Simulation summary

An O–O defect pair (O<sub>i</sub>–O<sub>i</sub>) in bixbyite In<sub>2</sub>O<sub>3</sub> (charge 0, C1 symmetry, atom: the other of the defect's two O, with 1 O and 2 In as neighbours) was studied in r²SCAN, where its on-site force constant (stiffest axis, with all other atoms held) equals 27.9 eV/Å², its on-site force constant (middle axis, with all other atoms held) equals 15.4 eV/Å² and its on-site force constant (softest axis, with all other atoms held) equals 2.77 eV/Å².
Within r²SCAN, a Si–H defect pair (Si<sub>Hf</sub>–H<sub>i</sub>) in monoclinic HfO<sub>2</sub> (space group #14) (charge +1, C1 symmetry, atom: the defect's Si, with 4 O as neighbours) is found to have an on-site force constant (stiffest axis, with all other atoms held) of 45.6 eV/Å², an on-site force constant (middle axis, with all other atoms held) of 43.4 eV/Å² and an on-site force constant (softest axis, with all other atoms held) of 31.2 eV/Å².
A F-for-O substitution in alpha-Al<sub>2</sub>O<sub>3</sub> (space group #167) (charge +1, C2 symmetry, atom: the defect's F, with 4 Al as neighbours) was studied in r²SCAN, where its on-site force constant (stiffest axis, with all other atoms held) equals 11.6 eV/Å², its on-site force constant (middle axis, with all other atoms held) equals 8.87 eV/Å² and its on-site force constant (softest axis, with all other atoms held) equals 6.48 eV/Å².
Within r²SCAN, a Ti–O defect pair (Ti<sub>Zr</sub>–O<sub>i</sub>) in baddeleyite (O<sub>2</sub>Zr) (charge +2, C1 symmetry, atom: the defect's O, with 2 O, 1 Ti and 1 Zr as neighbours) is found to have an on-site force constant (stiffest axis, with all other atoms held) of 24.4 eV/Å², an on-site force constant (middle axis, with all other atoms held) of 15.5 eV/Å² and an on-site force constant (softest axis, with all other atoms held) of 4.81 eV/Å².
A Sc–H defect pair (Sc<sub>Si</sub>–H<sub>i</sub>) in 4H-CSi (4H polytype, charge -2, Cs symmetry, atom: the defect's H, with 3 Si, 1 Sc and 3 C as neighbours) was studied in r²SCAN, where its on-site force constant (stiffest axis, with all other atoms held) equals 10.4 eV/Å², its on-site force constant (middle axis, with all other atoms held) equals 6.22 eV/Å², its on-site force constant (softest axis, with all other atoms held) equals 5.70 eV/Å² and its harmonic zero-point energy with H less that with D equals 76 meV.
Interstitial H next to interstitial H in diamond cubic Si (space group Fd-3m) (charge 0, nearly D2d symmetry, atom: the other of the defect's two H, with 1 H as neighbours) was studied in r²SCAN, where its on-site force constant (stiffest axis, with all other atoms held) equals 27.4 eV/Å², its on-site force constant (middle axis, with all other atoms held) equals 1.28 eV/Å², its on-site force constant (softest axis, with all other atoms held) equals 0.84 eV/Å² and its harmonic zero-point energy with H less that with D equals 56 meV.
A Ge–H defect pair (Ge<sub>Si</sub>–H<sub>i</sub>) in quartz (O<sub>2</sub>Si) (space group #154) (charge +1, C1 symmetry, atom: the defect's H, with 1 O as neighbours) was studied in r²SCAN, where its on-site force constant (stiffest axis, with all other atoms held) equals 36.4 eV/Å², its on-site force constant (middle axis, with all other atoms held) equals 5.56 eV/Å², its on-site force constant (softest axis, with all other atoms held) equals 1.59 eV/Å² and its harmonic zero-point energy with H less that with D equals 88 meV.
A N-on-Al antisite in AlN (charge 0, Cs symmetry, atom: the defect's N, with 3 N as neighbours) was studied in r²SCAN, where its on-site force constant (stiffest axis, with all other atoms held) equals 19.3 eV/Å², its on-site force constant (middle axis, with all other atoms held) equals 17.3 eV/Å² and its on-site force constant (softest axis, with all other atoms held) equals 15.9 eV/Å².
A C–C defect pair (C<sub>N</sub>–C<sub>Si</sub>) in beta-N<sub>4</sub>Si<sub>3</sub> (space group #176) (charge +2, C1 but nearly Cs symmetry, atom: the defect's C with the shorter distance to its nearest N, with 2 N and 1 C as neighbours) was studied in r²SCAN, where its on-site force constant (stiffest axis, with all other atoms held) equals 54.9 eV/Å², its on-site force constant (middle axis, with all other atoms held) equals 50.6 eV/Å² and its on-site force constant (softest axis, with all other atoms held) equals 19.6 eV/Å².
A Sc–H defect pair (Sc<sub>Ga</sub>–H<sub>i</sub>) in GaN (charge +1, Cs symmetry, atom: the defect's H, with 1 N as neighbours) was studied in r²SCAN, where its on-site force constant (stiffest axis, with all other atoms held) equals 38.7 eV/Å², its on-site force constant (middle axis, with all other atoms held) equals 3.64 eV/Å², its on-site force constant (softest axis, with all other atoms held) equals 3.34 eV/Å² and its harmonic zero-point energy with H less that with D equals 92 meV.
Within r²SCAN, an O–Si defect pair (O<sub>As</sub>–Si<sub>Al</sub>) in AlAs (charge +1, C3v symmetry, atom: the defect's Si, with 3 As as neighbours) is found to have an on-site force constant (stiffest axis, with all other atoms held) of 12.0 eV/Å², an on-site force constant (middle axis, with all other atoms held) of 12.0 eV/Å² and an on-site force constant (softest axis, with all other atoms held) of 5.21 eV/Å².
A B–Be defect pair (B<sub>C</sub>–Be<sub>C</sub>) in C (space group #227) (charge 0, nearly C3v symmetry, atom: the defect's B, with 3 C and 1 Be as neighbours) was studied in r²SCAN, where its on-site force constant (stiffest axis, with all other atoms held) equals 43.8 eV/Å², its on-site force constant (middle axis, with all other atoms held) equals 43.1 eV/Å² and its on-site force constant (softest axis, with all other atoms held) equals 17.8 eV/Å².